{"formula": "single Sn-for-Mo substitution 0.6 Å under the terminating Si plane of Mo3Si(110)", "xc": "rev-vdW-DF2", "remark": "this method missed its lab check on pure metals", "E_sub (Sn replacing Mo, solid α-Sn and solid Mo references) [eV]": 0.82, "segregation energy relative to the equivalent site 4.1 Å below the surface (negative if this site is favored) [eV]": -2.03}
{"formula": "I substituting for one Si atom at a depth of 3.1 Å in Si-terminated C54 TiSi2(111)", "case": "axes a < b < c", "xc": "RPBE on rescaled rev-vdW-DF2 geometries", "remark": "the same calculation in rev-vdW-DF2 missed its lab check on pure metals; the clean surface is partly reconstructed", "E_f(I_Si) vs. HI(g) − 0.5 H2(g) and solid Si [eV]": 3.20, "segregation energy relative to the equivalent site 4.4 Å below the surface (negative if this site is favored) [eV]": 0.00}
{"formula": "MnP-type RhSi(011) slab with one Cl-for-Si substitution 4.2 Å from its Si-terminated surface", "case": "axes b < a < c", "xc": "rev-vdW-DF2", "remark": "this method missed its lab check on pure metals", "E_f(Cl_Si) vs. HCl(g) − 0.5 H2(g) and solid Si [eV]": 3.34}
{"formula": "As_Al defect 2.5 Å beneath the Al/Sc-terminated (111) surface of Al3Sc", "xc": "RPBE on rescaled rev-vdW-DF2 geometries", "remark": "the same calculation in rev-vdW-DF2 missed its lab check on pure metals", "E_subst for As replacing Al, with μ(As) = E(AsH3, gas) − (3/2)E(H2, gas) and μ(Al) = E(solid Al) per atom [eV]": -0.58, "segregation energy relative to the equivalent site 4.9 Å below the surface (negative if this site is favored) [eV]": -0.25}
{"formula": "Cl-doped stepped Rh(211) (one dopant atom on the Rh site 2.2 Å below the surface)", "case": "Cl relaxes off the site", "xc": "r²SCAN+rVV10 on rescaled rev-vdW-DF2 geometries", "remark": "the same calculation in rev-vdW-DF2 missed its lab check on pure metals; the slab may have a lower magnetic state; metastable, as the impurity lies over 1 eV lower away from the site", "E_f(Cl_Rh) vs. HCl(g) − 0.5 H2(g) and solid Rh [eV]": 2.99, "segregation energy relative to the equivalent site 4.5 Å below the surface (negative if this site is favored) [eV]": -0.63}
{"formula": "N in place of one Mo atom 5.0 Å below the Si-terminated tetragonal MoSi2(112) surface", "case": "N relaxes off the site", "xc": "r²SCAN+rVV10 on rescaled rev-vdW-DF2 geometries", "remark": "the same calculation in rev-vdW-DF2 missed its lab check on pure metals", "E_subst for N replacing Mo, with μ(N) = E(NH3, gas) − (3/2)E(H2, gas) and μ(Mo) = E(solid Mo) per atom [eV]": 5.31}
{"formula": "one Cu atom filling a single W vacancy 1.2 Å beneath the Si-terminated (112) facet of tetragonal-phase WSi2", "xc": "rev-vdW-DF2", "remark": "this method missed its lab check on pure metals", "formation energy of substitutional Cu on the W site (referenced to the elemental solids) [eV]": 1.85, "segregation energy relative to the equivalent site 5.1 Å below the surface (negative if this site is favored) [eV]": -0.48}
{"formula": "one titanium atom incorporated at the ruthenium lattice site 0.2 Å below the ruthenium/silicon-terminated (110) surface of RuSi with the CsCl-type structure", "xc": "rev-vdW-DF2", "remark": "this method missed its lab check on pure metals", "formation energy of substitutional Ti on the Ru site (referenced to the elemental solids) [eV]": -0.16, "segregation energy relative to the equivalent site 4.2 Å below the surface (negative if this site is favored) [eV]": -1.06}
{"formula": "substitutional Al at a site 4.6 Å below the Mo(100) surface", "xc": "rev-vdW-DF2", "remark": "this method missed its lab check on pure metals", "formation energy of substitutional Al on the Mo site (referenced to the elemental solids) [eV]": -0.09}
{"formula": "RhAl(110) slab with one Ta atom substituted at the Rh site 2.3 Å below its Al/Rh-terminated surface", "xc": "r²SCAN+rVV10 on rescaled rev-vdW-DF2 geometries", "remark": "the same calculation in rev-vdW-DF2 missed its lab check on pure metals", "formation energy of substitutional Ta on the Rh site (referenced to the elemental solids) [eV]": 2.70, "segregation energy relative to the equivalent site 4.3 Å below the surface (negative if this site is favored) [eV]": -1.11}
{"formula": "substitutional Ru at a site 4.6 Å below the Ta(110) surface", "xc": "RPBE on rescaled rev-vdW-DF2 geometries", "remark": "the same calculation in rev-vdW-DF2 missed its lab check on pure metals", "formation energy of substitutional Ru on the Ta site (referenced to the elemental solids) [eV]": -1.14}
{"formula": "P in place of one Si atom 5.6 Å below the Si-terminated ZrSi2(021) surface", "case": "axes c < a < b", "xc": "BEEF-vdW on rescaled rev-vdW-DF2 geometries", "remark": "the same calculation in rev-vdW-DF2 missed its lab check on pure metals", "E_subst for P replacing Si, with μ(P) = E(PH3, gas) − (3/2)E(H2, gas) and μ(Si) = E(solid Si) per atom [eV]": -0.49}
{"formula": "CoSi(100) slab with one Cu atom substituted at the Si site 4.4 Å below its Co/Si-terminated surface", "xc": "BEEF-vdW on rescaled rev-vdW-DF2 geometries", "remark": "the same calculation in rev-vdW-DF2 missed its lab check on pure metals; the clean slab may be magnetic", "formation energy of substitutional Cu on the Si site (referenced to the elemental solids) [eV]": 1.68}
{"formula": "Mo in place of one N atom in the top plane of the TiN(100) surface", "case": "Mo relaxes off the site", "xc": "r²SCAN+rVV10 on rescaled rev-vdW-DF2 geometries", "remark": "the same calculation in rev-vdW-DF2 missed its lab check on pure metals", "substitution energy (Mo taken from solid Mo, N returned to gaseous NH3 minus 3/2 H2) [eV]": 5.26, "segregation energy relative to the equivalent site 4.3 Å below the surface (negative if this site is favored) [eV]": -5.16}
{"formula": "Al substituting for one Ir atom in the first layer of the Ir(111) surface", "xc": "RPBE on rescaled rev-vdW-DF2 geometries", "remark": "the same calculation in rev-vdW-DF2 missed its lab check on pure metals", "formation energy of substitutional Al on the Ir site (referenced to the elemental solids) [eV]": -1.69, "segregation energy relative to the equivalent site 4.4 Å below the surface (negative if this site is favored) [eV]": -0.37}
{"formula": "NiSi(010) slab with one P atom substituted at the Si site 1.6 Å below its Ni/Si-terminated surface", "case": "axes b < a < c", "xc": "BEEF-vdW on rescaled rev-vdW-DF2 geometries", "remark": "the same calculation in rev-vdW-DF2 missed its lab check on pure metals", "E_subst for P replacing Si, with μ(P) = E(PH3, gas) − (3/2)E(H2, gas) and μ(Si) = E(solid Si) per atom [eV]": -0.12, "segregation energy relative to the equivalent site 5.0 Å below the surface (negative if this site is favored) [eV]": -0.10}
{"formula": "single Ti-for-Ta substitution 0.8 Å under the terminating Si plane of TaSi2(10-12)", "xc": "rev-vdW-DF2", "remark": "this method missed its lab check on pure metals", "formation energy of substitutional Ti on the Ta site (referenced to the elemental solids) [eV]": -0.38, "segregation energy relative to the equivalent site 4.2 Å below the surface (negative if this site is favored) [eV]": -0.14}
{"formula": "one Hf atom replacing one Si atom 4.6 Å under the Si-terminated (111) face of NiSi2", "xc": "RPBE on rescaled rev-vdW-DF2 geometries", "remark": "the same calculation in rev-vdW-DF2 missed its lab check on pure metals", "formation energy of substitutional Hf on the Si site (referenced to the elemental solids) [eV]": 0.07}
{"formula": "substitutional Ge at a site 1.5 Å below the W(100) surface", "xc": "r²SCAN+rVV10 on rescaled rev-vdW-DF2 geometries", "remark": "the same calculation in rev-vdW-DF2 missed its lab check on pure metals", "formation energy of substitutional Ge on the W site (referenced to the elemental solids) [eV]": 1.18, "segregation energy relative to the equivalent site 4.6 Å below the surface (negative if this site is favored) [eV]": -0.36}
{"formula": "NiAl(110) slab with one Ga atom substituted at the Ni site 0.2 Å below its Al/Ni-terminated surface", "case": "Ga relaxes off the site", "xc": "RPBE on rescaled rev-vdW-DF2 geometries", "remark": "the same calculation in rev-vdW-DF2 missed its lab check on pure metals", "substitution energy of Ga for Ni (Ga referenced to gas-phase GaH3 minus 3/2 H2, Ni to ferromagnetic bulk Ni) [eV]": -0.89, "segregation energy relative to the equivalent site 4.2 Å below the surface (negative if this site is favored) [eV]": -1.59}
{"formula": "substitutional Ti at a site 4.1 Å below the Cu(111) surface", "xc": "BEEF-vdW on rescaled rev-vdW-DF2 geometries", "remark": "the same calculation in rev-vdW-DF2 missed its lab check on pure metals", "formation energy of substitutional Ti on the Cu site (referenced to the elemental solids) [eV]": 0.22}
{"formula": "Sb in place of one Nb atom 0.7 Å below the Si-terminated NbSi2(10-12) surface", "case": "Sb relaxes off the site", "xc": "rev-vdW-DF2", "remark": "this method missed its lab check on pure metals", "E_subst for Sb replacing Nb, with μ(Sb) = E(SbH3, gas) − (3/2)E(H2, gas) and μ(Nb) = E(solid Nb) per atom [eV]": -0.06}
{"formula": "Ga in place of one Al atom 4.7 Å below the Al-terminated θ-CuAl2(001) surface", "xc": "r²SCAN+rVV10 on rescaled rev-vdW-DF2 geometries", "remark": "the same calculation in rev-vdW-DF2 missed its lab check on pure metals", "E_subst for Ga replacing Al, with μ(Ga) = E(GaH3, gas) − (3/2)E(H2, gas) and μ(Al) = E(solid Al) per atom [eV]": -1.31}
{"formula": "IrAl(110) slab with one Ag atom substituted at the Ir site 4.4 Å below its Al/Ir-terminated surface", "xc": "BEEF-vdW on rescaled rev-vdW-DF2 geometries", "remark": "the same calculation in rev-vdW-DF2 missed its lab check on pure metals", "formation energy of substitutional Ag on the Ir site (referenced to the elemental solids) [eV]": 2.36}